Cu3Al (P63/mmc) by optB86b-vdW (remark: doubtful: it includes the strain energy of another functional's geometry) → enthalpy of formation -0.18 eV per atom [experiment: Cu3Al (phase not stated): formation enthalpy -16.8 kcal/mol (298 K)]
WMo2Ge4Si2 (Fmm2) by r2SCAN+SOC (remark: doubtful: it includes the strain energy of another functional's geometry) → enthalpy of formation -0.12 eV per atom
Zr2Mo3Si4 (P21/c) by OFR2 (remark: doubtful: it includes the strain energy of another functional's geometry) → enthalpy of formation -0.69 eV per atom
PbSnSSe (R-3m) by WC (remark: doubtful: it includes the strain energy of another functional's geometry) → enthalpy of formation -0.56 eV per atom
TaWS4 (Pmmn), 2D sheet, number of layers: 1 by MS-PBEl (remark: doubtful: it includes the strain energy of another functional's geometry) → enthalpy of formation -0.85 eV per atom
Ti3InO (Cmcm) by SevenNet-0 (machine-learned potential) → enthalpy of formation -1.15 eV per atom
ZrNi2Ge3 (I4/mmm) by LDA (remark: doubtful: it includes the strain energy of another functional's geometry) → enthalpy of formation -0.50 eV per atom
InSn (P-6m2) by PET-MAD-S 1.6 (machine-learned potential) (remark: doubtful: it relaxed to a cell whose proportions differ from the given one's by over 8%) → enthalpy of formation 0.13 eV per atom
HfZrAsP (P-6m2) by PET-OMat-S (machine-learned potential) → enthalpy of formation -1.27 eV per atom
In2GaAl2Sb5 (I-4m2) by r²SCAN → enthalpy of formation -0.23 eV per atom
CuNb2Se6 (C2/m), 2D sheet, number of layers: 1 by optB88-vdW (remark: doubtful: it includes the strain energy of another functional's geometry) → enthalpy of formation -0.51 eV per atom
Rh4Co (R-3m) by MACE-MPA-0 (machine-learned potential) → enthalpy of formation 0.04 eV per atom
Sb2AsTe2 (C2/m) by MACE-MPA-0 (machine-learned potential) (remark: doubtful: it includes the strain energy of another functional's geometry) → enthalpy of formation -0.06 eV per atom
Ta2Nb2As3P5 (P1) by TM (remark: doubtful: it includes the strain energy of another functional's geometry) → enthalpy of formation -0.68 eV per atom
BaSrAl4O8 (Imm2) by GGA-PBEsol → enthalpy of formation -3.10 eV per atom
MnCoGe (Pnma) by GGA-PBEsol → enthalpy of formation -0.21 eV per atom
Zr8C2SO (C2/m) by r²SCAN → enthalpy of formation -1.14 eV per atom
Sr4Al2Ge2BiAs (Pm) by LAK (remark: doubtful: it includes the strain energy of another functional's geometry) → enthalpy of formation -0.57 eV per atom
YRu2 (P63/mmc) by MS1 (remark: doubtful: it includes the strain energy of another functional's geometry) → enthalpy of formation -0.30 eV per atom
Sc3Zn4Si2 (P-62m) by PET-OMat-S (machine-learned potential) → enthalpy of formation -0.56 eV per atom
Ca3Ni4In4 (I-43m) by GGA-PBEsol → enthalpy of formation -0.33 eV per atom
Ag5F4Br (I4/m) by PET-MAD-S 1.6 (machine-learned potential) → enthalpy of formation -1.04 eV per atom
Y3Pt2AuZn3 (P-62m) by GGA-PBEsol → enthalpy of formation -0.87 eV per atom
PbZnO2 (P4mm), sheet, 1 layer by SevenNet-0 (machine-learned potential) (remark: doubtful: it includes the strain energy of another functional's geometry) → enthalpy of formation -1.11 eV per atom